DFT results

As measured, the (110) surface of GaP (F-43m) has a surface energy of 1.9 J/m² (zinc-blende, (110) face). According to GGA-PBE, gallium(III) phosphide(110) (5.8-Å-thick slab) has a surface energy of 0.79 J/m2.
According to GGA-PBEsol, InGa$_{2}$B$_{2}$P$_{5}$(100) (I$\bar{4}$m2, #119) (3.6-Å-thick slab) has a surface energy of 0.66 J/m2.